We ran r2SCAN meta-GGA on the H interstitial in wurtzite beryllium oxide in No. 186 (charge +1, C3v symmetry, local vibrational mode: the only one, mainly a stretch of O-H) and found that its share of the mode's kinetic energy (on the defect's H) is 0.95, its share of the mode's kinetic energy (on an O 0.96 Å from the defect's H) is 0.05 and its angle of the motion from the c axis (for the defect's H) is 0 degrees. We ran r2SCAN meta-GGA on a complex of the H interstitial and a substitutional Fe impurity at the Ga site in wurtzite gallium nitride (charge 0, Cs symmetry, local vibrational mode: the 2nd highest of 4, a bend or wag of H across its bond to N) and found that its share of the mode's kinetic energy (on the defect's H) is 0.86, its share of the mode's kinetic energy (on an N 1.03 Å from the defect's H) is 0.11 and its angle of the motion from the c axis (for the defect's H) is 19 degrees. We ran r2SCAN meta-GGA on a complex of the N interstitial and a C interstitial in 4H-silicon carbide in No. 186 (4H polytype, charge -1, C1 symmetry, local vibrational mode: the highest of 7, shared by the defect's N and C) and found that its share of the mode's kinetic energy (on the defect's N) is 0.47, its share of the mode's kinetic energy (on the defect's C) is 0.30, its share of the mode's kinetic energy (on a C 1.45 Å from the defect's N) is 0.07, its share of the mode's kinetic energy (on a C 1.51 Å from the defect's C) is 0.07, its share of the mode's kinetic energy (on a Si 1.65 Å from the defect's N) is 0.04 and its share of the mode's kinetic energy (on a Si 1.71 Å from the defect's N) is 0.04. When C on Si's site next to interstitial H in diamond cubic Si in Fd-3m (charge 0, C3v symmetry, local vibrational mode: the 4th highest of 4) is calculated with r2SCAN meta-GGA, the share of the mode's kinetic energy (on the defect's C) is 0.48, the share of the mode's kinetic energy (on a Si 1.97 Å from the defect's C, the highest in share of 3 such) is 0.11, the share of the mode's kinetic energy (on a Si 1.97 Å from the defect's C, the 2nd highest in share of 3 such) is 0.11, the share of the mode's kinetic energy (on a Si 1.97 Å from the defect's C, the 3rd highest in share of 3 such) is 0.11, the share of the mode's kinetic energy (on the defect's H) is 0.04 and the angle of the motion from a ⟨111⟩ direction (for the defect's C) is 1 degrees. When a complex of a substitutional N impurity at the O site and a substitutional C impurity at the Si site in alpha-quartz silica in No. 154 (charge 0, C1 symmetry, local vibrational mode: the 2nd highest of 4, mainly a stretch of O-C, in a phonon gap) is calculated with r2SCAN meta-GGA, the share of the mode's kinetic energy (on the defect's C) is 0.33, the share of the mode's kinetic energy (on an O 1.40 Å from the defect's C, the highest in share of 3 such) is 0.32, the share of the mode's kinetic energy (on an O 1.40 Å from the defect's C, the 2nd highest in share of 3 such) is 0.09, the share of the mode's kinetic energy (on an O 1.40 Å from the defect's C, the 3rd highest in share of 3 such) is 0.03 and the angle of the motion from the c axis (for the defect's C) is 68 degrees. When a complex of the H interstitial and a substitutional Ge impurity at the Al site in α-alumina (charge 0, C3 symmetry, local vibrational mode: the highest of 2, mainly a stretch of Ge-H) is calculated with r2SCAN meta-GGA, the share of the mode's kinetic energy (on the defect's H) is 0.99 and the angle of the motion from the c axis (for the defect's H) is 0 degrees. We ran r2SCAN meta-GGA on a complex of a substitutional Ti impurity at the Si site and a substitutional Mg impurity at the Si site in β-silicon nitride (charge -2, C1 symmetry, local vibrational mode: the 2nd highest of 4, mostly of atoms other than the defect's Mg) (remark: may lie within the host's longitudinal optical band) and found that its share of the mode's kinetic energy (on an N 1.94 Å from the defect's Mg, the higher in share of 2 such) is 0.69, its share of the mode's kinetic energy (on a nearby Si, the higher in share of 2 such) is 0.09, its share of the mode's kinetic energy (on a nearby Si, the lower in share of 2 such) is 0.08 and its share of the mode's kinetic energy (on an N 1.94 Å from the defect's Mg, the lower in share of 2 such) is 0.03. When C on O's site next to Ti on Hf's site in HfO2 in Pca21 (charge -2, at a 4-fold site of O, C1 symmetry, local vibrational mode: the only one, mainly a stretch of Ti-C) is calculated with r2SCAN meta-GGA, the share of the mode's kinetic energy (on the defect's C) is 0.81, the share of the mode's kinetic energy (on a Ti 1.86 Å from the defect's C) is 0.07 and the share of the mode's kinetic energy (on an O 2.66 Å from the defect's C) is 0.02.